Computed values

Calculations on Ir3 La2 Ni1 in R-3m with r²SCAN yield a mean ε2 over 800–2500 nm (interband only, no Drude term) of 52. With r²SCAN, we obtain for HfZr2IrAu2Al3 in Amm2 a mean ε2 over 800–2500 nm (interband only, no Drude term) of 31. With r²SCAN, we obtain for Ge1 Ir1 Sc1 in P-62m a mean ε2 over 800–2500 nm (interband only, no Drude term) of 19. Calculations on Hf1 P2 S2 Zr1 in Imm2 with r²SCAN yield a mean ε2 over 800–2500 nm (interband only, no Drude term) of 7.2. With r²SCAN, we obtain for Zr2InC MAX phase a mean ε2 over 800–2500 nm (interband only, no Drude term) of 21. With r²SCAN, we obtain for O1 Pt2 Zr4 in I4/mmm a mean ε2 over 800–2500 nm (interband only, no Drude term) of 33. With r²SCAN, we obtain for Mo6 Rb1 Se7 in R-3 a mean ε2 over 800–2500 nm (interband only, no Drude term) of 7.2. Calculations on Er5Ni3Al3Ge4 in Pmmn with r²SCAN yield a mean ε2 over 800–2500 nm (interband only, no Drude term) of 28. Calculations on Mo6 S8 Sr1 in R-3 with r²SCAN yield a mean ε2 over 800–2500 nm (interband only, no Drude term) of 5.0. Calculations on Ga1 Y3 in Immm with r²SCAN yield a mean ε2 over 800–2500 nm (interband only, no Drude term) of 32. With r²SCAN, we obtain for Ca1 Rh6 Si4 in P-6m2 a mean ε2 over 800–2500 nm (interband only, no Drude term) of 31. Calculations on CaZnGe2 in P21/m with r²SCAN yield a mean ε2 over 800–2500 nm (interband only, no Drude term) of 18. Calculations on B4 Fe2 Ir2 Rh1 Y2 in Fmmm with r²SCAN yield a mean ε2 over 800–2500 nm (interband only, no Drude term) of 28. Calculations on Ag2 Au7 Ge2 in Immm with r²SCAN yield a mean ε2 over 800–2500 nm (interband only, no Drude term) of 53. Calculations on ScPd14Ga in P4/mmm with r²SCAN yield a mean ε2 over 800–2500 nm (interband only, no Drude term) of 51. With r²SCAN+rVV10, we obtain for La6 P2 Se3 Si1 in C2/m a mean ε2 over 800–2500 nm (interband only, no Drude term) of 2.8. Calculations on Mg1 Rh2 Si2 Y1 in P-3m1 with r²SCAN yield a mean ε2 over 800–2500 nm (interband only, no Drude term) of 20. Calculations on Mo2Ni6Cu in P42/mnm with r²SCAN yield a mean ε2 over 800–2500 nm (interband only, no Drude term) of 51. With r²SCAN, we obtain for La2RhPt in Amm2 a mean ε2 over 800–2500 nm (interband only, no Drude term) of 24. Calculations on Bi2 La3 Se1 in P-3m1 with r²SCAN+rVV10 yield a mean ε2 over 800–2500 nm (interband only, no Drude term) of 6.3. Calculations on Cu6 S8 Ta1 Ti1 in P-4m2 with r²SCAN yield a mean ε2 over 800–2500 nm (interband only, no Drude term) of 0.86. Calculations on C1 Ge1 Ti1 V1 in P6_3mc with r²SCAN yield a mean ε2 over 800–2500 nm (interband only, no Drude term) of 33. Calculations on 1T-VSeS in P3m1 with r²SCAN+rVV10 yield a mean ε2 over 800–2500 nm (interband only, no Drude term) of 20. With r²SCAN, we obtain for Sc2Mn5B4 in Fmmm a mean ε2 over 800–2500 nm (interband only, no Drude term) of 32. With r²SCAN, we obtain for Ag1 Ni2 Ti2 in P4/mbm a mean ε2 over 800–2500 nm (interband only, no Drude term) of 36. Calculations on C1 Mg1 Nb2 in P6_3/mmc with r²SCAN yield a mean ε2 over 800–2500 nm (interband only, no Drude term) of 41. Calculations on Sc6SiTe3Se2 in C2/m with r²SCAN yield a mean ε2 over 800–2500 nm (interband only, no Drude term) of 11. With r²SCAN, we obtain for Mg4GaGe3 in Pmm2 a mean ε2 over 800–2500 nm (interband only, no Drude term) of 17. With r²SCAN, we obtain for Ir2 Ni1 V3 in Cmmm a mean ε2 over 800–2500 nm (interband only, no Drude term) of 48. With r²SCAN, we obtain for B2 Ba1 Ca1 Pd8 in P6/mmm a mean ε2 over 800–2500 nm (interband only, no Drude term) of 36. Calculations on Hf1 Pt1 Zr1 in Pnma with r²SCAN yield a mean ε2 over 800–2500 nm (interband only, no Drude term) of 34. Calculations on Ca1 Ga2 Ir2 in I4/mmm with r²SCAN yield a mean ε2 over 800–2500 nm (interband only, no Drude term) of 23.